DFT results

We ran SevenNet-0 (machine-learned potential) on LaGaB2O6 (R-3, #148) and found that its Hill-averaged shear modulus G_H is 52.69 GPa, its VRH Young's modulus is 140.1 GPa, its single-crystal elastic constant C11 is 266.2 GPa, its single-crystal elastic constant C12 is 115.4 GPa, its single-crystal elastic constant C13 is 92.00 GPa and its single-crystal elastic constant C33 is 155.6 GPa.
We ran PET-MAD-S 1.6 (machine-learned potential) on Hf2CTe (P6_3/mmc, #194) and found that its Hill-averaged shear modulus G_H is 104.5 GPa, its VRH Young's modulus is 250.8 GPa, its single-crystal elastic constant C11 is 265.9 GPa, its single-crystal elastic constant C12 is 61.57 GPa, its single-crystal elastic constant C13 is 77.18 GPa and its single-crystal elastic constant C33 is 295.7 GPa.
When Cd2PtO4 (Cmmm) (on the lattice of Ca2PtO4) is calculated with DFT-r2SCAN, the Hill-averaged shear modulus G_H is 45.37 GPa, the VRH Young's modulus is 119.6 GPa, the VRH Poisson's ratio is 0.318, the longitudinal wave speed c_L in a polycrystal is 4.638 km/s and the polycrystalline shear wave velocity is 2.397 km/s.
We ran MACE-MPA-0 (machine-learned potential) on the Mo-Ir-Mn compound MoIr3Mn2 (C2/m, #12) (remark: not the ground state) and found that its Hill-averaged shear modulus G_H is 117.6 GPa, its VRH Young's modulus is 295.8 GPa, its VRH Poisson's ratio is 0.258, its longitudinal wave speed c_L in a polycrystal is 4.827 km/s, its polycrystalline shear wave velocity is 2.758 km/s and its Debye temperature from elastic wave velocities is 378.5 K.
We ran MACE-MPA-0 (machine-learned potential) on Ag3TaS3Te (R3m) and found that its Hill-averaged shear modulus G_H is 9.70 GPa, its VRH Young's modulus is 24.88 GPa, its single-crystal elastic constant C11 is 38.26 GPa, its single-crystal elastic constant C12 is 14.03 GPa, its single-crystal elastic constant C13 is 13.56 GPa and its single-crystal elastic constant C33 is 20.96 GPa.
When the Co-Pt-Fe compound Co4PtFe (Pmm2, #25) is calculated with SevenNet-0 (machine-learned potential), the Hill-averaged shear modulus G_H is 73.37 GPa, the VRH Young's modulus is 200.9 GPa, the VRH Poisson's ratio is 0.369, the longitudinal wave speed c_L in a polycrystal is 5.572 km/s, the polycrystalline shear wave velocity is 2.539 km/s and the Debye temperature from elastic wave velocities is 373.9 K.
We ran PET-OMat-S (machine-learned potential) on the Ru-Rh-Al compound RuRh2Al3 (P4/mmm, #123) and found that its Hill-averaged shear modulus G_H is 110.6 GPa, its VRH Young's modulus is 278.1 GPa, its single-crystal elastic constant C11 is 340.8 GPa, its single-crystal elastic constant C12 is 113.1 GPa, its single-crystal elastic constant C13 is 117.9 GPa and its single-crystal elastic constant C33 is 344.0 GPa.
When MgGeTeO6 (P312, #149) is calculated with SevenNet-l3i5 (machine-learned potential), the Hill-averaged shear modulus G_H is 61.18 GPa, the VRH Young's modulus is 155.4 GPa, the single-crystal elastic constant C11 is 263.9 GPa, the single-crystal elastic constant C12 is 110.7 GPa, the single-crystal elastic constant C13 is 46.92 GPa and the single-crystal elastic constant C33 is 145.7 GPa.
When IrCo5 (C2/m) is calculated with SevenNet-l3i5 (machine-learned potential), the Hill-averaged shear modulus G_H is 93.37 GPa, the VRH Young's modulus is 244.9 GPa, the VRH Poisson's ratio is 0.311, the longitudinal wave speed c_L in a polycrystal is 5.419 km/s, the polycrystalline shear wave velocity is 2.836 km/s and the Debye temperature from elastic wave velocities is 417.1 K.
When Ca3SiO5 (tricalcium silicate) (I4/mcm, #140) is calculated with DFT-r2SCAN, the Hill-averaged shear modulus G_H is 67.54 GPa, the VRH Young's modulus is 167.7 GPa, the single-crystal elastic constant C11 is 178.9 GPa, the single-crystal elastic constant C12 is 50.22 GPa and the single-crystal elastic constant C13 is 80.36 GPa. As measured, Ca3SiO5 (phase not stated) has a Young's modulus of 135 GPa.
We ran MACE-MPA-0 (machine-learned potential) on Zr2InB (R-3m) and found that its Hill-averaged shear modulus G_H is 29.55 GPa, its VRH Young's modulus is 78.10 GPa, its single-crystal elastic constant C11 is 125.5 GPa, its single-crystal elastic constant C12 is 54.90 GPa, its single-crystal elastic constant C13 is 44.97 GPa and its single-crystal elastic constant C33 is 117.5 GPa.
When hafnium magnesium titanium arsenide (HfMgTi2As2) (I4mm, #107) is calculated with DFT-PBEsol, the Hill-averaged shear modulus G_H is 43.21 GPa, the VRH Young's modulus is 115.2 GPa, the single-crystal elastic constant C11 is 130.6 GPa, the single-crystal elastic constant C12 is 96.11 GPa, the single-crystal elastic constant C13 is 99.36 GPa and the single-crystal elastic constant C33 is 211.8 GPa.
When barium gold nitride (Ba2AuN) (R-3m, #166) is calculated with DFT-r2SCAN, the Hill-averaged shear modulus G_H is 17.83 GPa, the VRH Young's modulus is 46.63 GPa, the single-crystal elastic constant C11 is 58.19 GPa, the single-crystal elastic constant C12 is 29.88 GPa and the single-crystal elastic constant C13 is 27.88 GPa.
When the Ag-Al compound Ag5Al2 (P-1, #2) is calculated with PET-OMat-S (machine-learned potential), the Hill-averaged shear modulus G_H is 20.42 GPa, the VRH Young's modulus is 57.09 GPa, the VRH Poisson's ratio is 0.398, the longitudinal wave speed c_L in a polycrystal is 3.820 km/s, the polycrystalline shear wave velocity is 1.574 km/s and the Debye temperature from elastic wave velocities is 205.9 K.
When C4H20B4Cl2N2O6 (P-1) (at 3 GPa) is calculated with MACE-MPA-0+D3(BJ) (machine-learned potential), the Hill-averaged shear modulus G_H is 7.67 GPa, the VRH Young's modulus is 21.26 GPa and the VRH Poisson's ratio is 0.386.
We ran DFT-PBEsol on Pb4Mg2Se5Te (P-3m1, #164) (with the lattice vectors of Pb4Cd2Se5Te) and found that its Hill-averaged shear modulus G_H is 28.05 GPa, its VRH Young's modulus is 71.09 GPa, its single-crystal elastic constant C11 is 82.82 GPa, its single-crystal elastic constant C12 is 30.66 GPa and its single-crystal elastic constant C13 is 37.74 GPa.
We ran SevenNet-0 (machine-learned potential) on Y3Ni2ZnAl3 (P-62m) and found that its Hill-averaged shear modulus G_H is 22.83 GPa, its VRH Young's modulus is 62.65 GPa, its single-crystal elastic constant C11 is 109.8 GPa, its single-crystal elastic constant C12 is 64.46 GPa, its single-crystal elastic constant C13 is 72.12 GPa and its single-crystal elastic constant C33 is 98.31 GPa.
We ran PET-OMAD-S (machine-learned potential) on the Al-Y-Ag compound AlYAg2 (Fm-3m, #225) and found that its Hill-averaged shear modulus G_H is 16.57 GPa, its VRH Young's modulus is 46.73 GPa, its single-crystal elastic constant C11 is 103.5 GPa, its single-crystal elastic constant C12 is 78.11 GPa, its single-crystal elastic constant C44 is 19.82 GPa and its VRH Poisson's ratio is 0.410.
When barium hafnium bismuth oxide (BaHfBi2O8) (C2/m, #12) is calculated with MACE-MPA-0 (machine-learned potential), the Hill-averaged shear modulus G_H is 27.76 GPa, the VRH Young's modulus is 70.29 GPa, the VRH Poisson's ratio is 0.266, the longitudinal wave speed c_L in a polycrystal is 3.481 km/s, the polycrystalline shear wave velocity is 1.966 km/s and the Debye temperature from elastic wave velocities is 255.2 K.
We ran DFT-r2SCAN on SrGeF6 (strontium hexafluorogermanate) (Fm-3m, #225) and found that its Hill-averaged shear modulus G_H is 20.64 GPa, its VRH Young's modulus is 55.08 GPa, its single-crystal elastic constant C11 is 145.3 GPa, its single-crystal elastic constant C12 is 10.31 GPa and its single-crystal elastic constant C44 is 6.61 GPa.
When yttrium bismuth sulfide (Y2BiS) (Fd-3m, #227) is calculated with PET-OMat-S (machine-learned potential), the Hill-averaged shear modulus G_H is 36.13 GPa, the VRH Young's modulus is 91.30 GPa, the single-crystal elastic constant C11 is 151.7 GPa, the single-crystal elastic constant C12 is 20.62 GPa, the single-crystal elastic constant C44 is 23.70 GPa and the VRH Poisson's ratio is 0.263.
We ran MACE-MPA-0 (machine-learned potential) on the Nb-Ru-Co compound Nb2RuCo3 (R-3m, #166) and found that its Hill-averaged shear modulus G_H is 76.71 GPa, its VRH Young's modulus is 209.3 GPa, its single-crystal elastic constant C11 is 356.6 GPa, its single-crystal elastic constant C12 is 205.9 GPa, its single-crystal elastic constant C13 is 202.7 GPa and its single-crystal elastic constant C33 is 379.2 GPa.
We ran SevenNet-0 (machine-learned potential) on the Ta-V-Ir-Co compound TaV3Ir2Co4 (Pmc2_1, #26) and found that its Hill-averaged shear modulus G_H is 33.81 GPa, its VRH Young's modulus is 96.67 GPa, its maximum zone-centre phonon frequency ω_max of the modelled cell is 259.6 cm-1, its VRH Poisson's ratio is 0.430, its longitudinal wave speed c_L in a polycrystal is 4.762 km/s and its polycrystalline shear wave velocity is 1.671 km/s.
We ran PET-OMat-S (machine-learned potential) on the Ru-Cu-Co compound RuCuCo (Pmm2, #25) and found that its Hill-averaged shear modulus G_H is 85.80 GPa, its VRH Young's modulus is 222.9 GPa, its VRH Poisson's ratio is 0.299, its longitudinal wave speed c_L in a polycrystal is 5.465 km/s, its polycrystalline shear wave velocity is 2.925 km/s and its Debye temperature from elastic wave velocities is 420.9 K.
When NiPtSi4 (P21212) is calculated with MACE-MPA-0 (machine-learned potential), the Hill-averaged shear modulus G_H is 52.46 GPa, the VRH Young's modulus is 140.5 GPa, the VRH Poisson's ratio is 0.339, the longitudinal wave speed c_L in a polycrystal is 5.685 km/s, the polycrystalline shear wave velocity is 2.805 km/s and the Debye temperature from elastic wave velocities is 378.5 K.
We ran vdW-DF-cx on CrO2 (chromium dioxide) (R3m, #160) (with the lattice vectors of MoO2) (remark: doubtful: the result may have an error that comes from the set-up or the analysis) and found that its Hill-averaged shear modulus G_H is 33.70 GPa, its VRH Young's modulus is 73.88 GPa, its single-crystal elastic constant C11 is 236.0 GPa, its single-crystal elastic constant C12 is 55.30 GPa, its single-crystal elastic constant C13 is -15.71 GPa and its single-crystal elastic constant C44 is 21.53 GPa.
When AlB2-type yttrium diboride is calculated with PET-OMat-S (machine-learned potential), the Hill-averaged shear modulus G_H is 147.3 GPa, the VRH Young's modulus is 332.8 GPa, the single-crystal elastic constant C11 is 333.2 GPa, the single-crystal elastic constant C12 is 36.01 GPa, the single-crystal elastic constant C13 is 73.59 GPa and the single-crystal elastic constant C33 is 315.4 GPa.
We ran PET-OMat-S (machine-learned potential) on Sc5SbBi4 (Immm, #71) and found that its Hill-averaged shear modulus G_H is 27.01 GPa, its VRH Young's modulus is 70.11 GPa, its VRH Poisson's ratio is 0.298, its longitudinal wave speed c_L in a polycrystal is 3.600 km/s, its polycrystalline shear wave velocity is 1.932 km/s and its Debye temperature from elastic wave velocities is 213.8 K.
When MgHg3SSe3 (P3m1) is calculated with DFT-PBEsol, the Hill-averaged shear modulus G_H is 13.94 GPa, the VRH Young's modulus is 38.37 GPa, the single-crystal elastic constant C11 is 72.12 GPa, the single-crystal elastic constant C12 is 45.77 GPa, the single-crystal elastic constant C13 is 36.89 GPa and the single-crystal elastic constant C33 is 81.00 GPa.
We ran MACE-MPA-0 (machine-learned potential) on ScAl4N5 (Immm) and found that its Hill-averaged shear modulus G_H is 151.1 GPa, its VRH Young's modulus is 368.7 GPa, its VRH Poisson's ratio is 0.220, its longitudinal wave speed c_L in a polycrystal is 10.21 km/s, its polycrystalline shear wave velocity is 6.117 km/s and its Debye temperature from elastic wave velocities is 962.8 K.
When Ca4BiSe2Cl (I4/mmm, #139) is calculated with DFT-PBEsol, the Hill-averaged shear modulus G_H is 26.87 GPa, the VRH Young's modulus is 66.51 GPa, the single-crystal elastic constant C11 is 99.98 GPa, the single-crystal elastic constant C12 is 15.16 GPa and the single-crystal elastic constant C13 is 16.08 GPa.
We ran PET-OMat-S (machine-learned potential) on La2Ni2SnSiC2 (P4mm, #99) and found that its Hill-averaged shear modulus G_H is 44.59 GPa, its VRH Young's modulus is 116.9 GPa, its single-crystal elastic constant C11 is 149.5 GPa, its single-crystal elastic constant C12 is 72.93 GPa, its single-crystal elastic constant C13 is 76.67 GPa and its single-crystal elastic constant C33 is 181.8 GPa.